DFT (r2SCAN) run on a-InGaZnO4 model prepared by cooling at 3 K/ps, O atom (bonded to 1 In, 1 Ga and 2 Zn; 2.99 Å from the defect) at an O vacancy holding one H (charge -1; as H on metal; the missing O was bonded to 1 Ga and 3 Zn; nearest metals Zn at 2.0 Å, Ga at 2.0 Å, In at 2.1 Å, Zn at 2.8 Å and Ga at 2.9 Å) (remark: such values missed their lab check; a learned potential made the glass; metals trap two of the electrons, and in HSE06 such forms are almost never as stable as charge +1) finished: electric quadrupole coupling constant C_Q of the O-17 nucleus = -1.79 MHz, EFG asymmetry parameter η = 0.81